DFT (r2SCAN) gives KTbCr₂O₈ (space group #19) a C11 of 56.9 GPa, a C12 of 21.0 GPa, a C13 of 20.0 GPa, a C22 of 54.3 GPa, a C23 of 28.3 GPa and a C33 of 79.9 GPa.

DFT (r2SCAN) gives CrMnRu₄ (space group #38) a C44 of 124 GPa, a C55 of 100 GPa and a C66 of 127 GPa.

r²SCAN+rVV10 predicts that C₁₂H₈Cl₂N₂Pb (space group #15) has a C44 of 3.7 GPa, a C55 of 10.0 GPa, a C66 of 1.5 GPa, a C15 of 3.6 GPa, a C25 of 3.3 GPa and a C35 of 7.7 GPa.

r²SCAN+rVV10 predicts that GdCl₃·6H₂O (space group #13) has a C44 of 7.3 GPa, a C55 of 11.5 GPa, a C66 of 13.3 GPa, a C15 of 3.9 GPa, a C25 of 1.5 GPa and a C35 of -2.1 GPa.

DFT (r2SCAN) gives Sc₇Mg₅ (space group #8) a C11 of 81.9 GPa, a C12 of 46.7 GPa, a C13 of 15.4 GPa, a C22 of 80.6 GPa, a C23 of 21.2 GPa and a C33 of 108 GPa.

DFT (r2SCAN) gives Pd₆CuZn₂ (space group #69) a C11 of 234 GPa, a C12 of 160 GPa, a C13 of 112 GPa, a C22 of 192 GPa, a C23 of 162 GPa and a C33 of 235 GPa.

DFT (r2SCAN) gives Sc₄Co₃Zn (space group #123) a C11 of 178 GPa, a C12 of 48.6 GPa, a C13 of 54.3 GPa, a C33 of 159 GPa, a C44 of 61.4 GPa and a C66 of 60.4 GPa.

DFT (r2SCAN) gives ScPd2Zn (space group Fm-3m) a C11 of 139 GPa, a C12 of 134 GPa and a C44 of 53.9 GPa.